When AlTe (C2/m) is calculated with r2SCAN+rVV10, the average Te Bader charge is -1.35 e.
When Rb3(B12H12)At (R-3m) is calculated with r2SCAN, the average Rb Bader charge is 0.87 e, the average B Bader charge is 0.50 e, the average H Bader charge is -0.66 e and the average At Bader charge is -0.75 e.
When Ta2NiS6 (C2/m) is calculated with r2SCAN+rVV10, the average Ni Bader charge is 0.51 e, the average Ta Bader charge is 2.10 e and the average S Bader charge is -0.79 e.
When FePd4 (I4/m) is calculated with r2SCAN, the average Fe Bader charge is 0.84 e and the average Pd Bader charge is -0.21 e.
We ran r2SCAN+rVV10 on HgSbI3 (R-3) and found that its average Hg Bader charge is 0.00 e, its average Sb Bader charge is 1.03 e and its average I Bader charge is -0.34 e.
We ran r2SCAN on Ti3V2Al3 (Immm) and found that its average Ti Bader charge is 0.81 e, its average V Bader charge is -0.04 e and its average Al Bader charge is -0.78 e.
When CoPt12Sn3 (P4/mmm) is calculated with r2SCAN, the average Co Bader charge is 0.82 e, the average Pt Bader charge is -0.38 e and the average Sn Bader charge is 1.24 e.
When MgV5O10 (P1) is calculated with r2SCAN+U, the average Mg Bader charge is 1.76 e, the average V Bader charge is 2.10 e and the average O Bader charge is -1.22 e.